DFT results

Within r2SCAN with HSE06 band edges, an Al-on-Mg substitution ($\mathrm{Al_{Mg}}$) in forsterite (magnesium orthosilicate) [No. 62] (crystallographic site 4c, frac. coords. [0.22, 0.25, 0.49]) is found to have a (+/0) CTL above the VBM of 6.58 eV and a (+/0) CTL below the CBM of 0.12 eV.

the (101) alpha-magnesium hydride surface (outermost layer H, subsurface Mg) was studied in DFT-r2SCAN, where its energy of filled surface states above the top of the valence band equals 0.65 eV, its bulk CBM minus lowest unoccupied surface-state energy equals 0.13 eV and its direction-averaged surface stress (tensile positive) equals 0.6 N/m.

Within DFT-r2SCAN, the (10$\bar{1}$0) La$_3$FeInS$_7$ surface [No. 173] (outermost layer half a plane of Fe, subsurface S, S, S, La, LaS, InS, La, S, S, S, S, La, InS, LaS, La, S, S, S, 2 Fe and S) is found to have a surface relaxation Δz of the outer Fe atoms (relative to the slab center, outward positive) of -0.73 Å.

Within r2SCAN+rVV10, HgSn3SbP [P21/m] is found to have a mean atomic volume of 27.0 A^3/atom.

Within r2SCAN with HSE06 band edges, an Ag-site vacancy ($\mathrm{V_{Ag}}$) in AgZn$_2$InS$_4$ [No. 121] (optimal growth conditions for forming the defect) is found to have a formation energy at the VBM for charge state +1 of 2.17 eV, a formation energy at the VBM for charge state 0 of 1.40 eV and a formation energy at the VBM for charge state -1 of 1.52 eV.

Within DFT-r2SCAN, a randomly substituted solid solution of Sc$_{1.5}$Zr$_{1.5}$Fe$_2$Si$_3$ [No. 63] is found to have an average sphere-integrated spin moment magnitude per Zr atom of 0.07 Bohr magnetons and an average sphere-integrated spin moment magnitude per Fe atom of 1.96 Bohr magnetons.

MnIn$_2$Cl$_2$F$_2$ [No. 12] was studied in r2SCAN+U+rVV10, where its E$_{exf}$ equals 16.8 meV Å⁻², its layer exfoliation energy (ΔE$_{exf}$) equals 54 meV/atom, its ionization potential (IP) of the isolated layer equals 5.94 eV and its electron affinity (EA) of a single layer equals 3.07 eV.

Within r2SCAN with HSE06 band edges, an O-on-N substitution ($\mathrm{O_{N}}$) in SrSiN$_2$ [No. 14] (on the 4e position, fractional coordinates 0.29, 0.09, 0.92) (remark: further charges may be stable) is found to have a (+/-) CTL above the VBM of 3.09 eV and a (+/-) CTL below the CBM of 0.98 eV.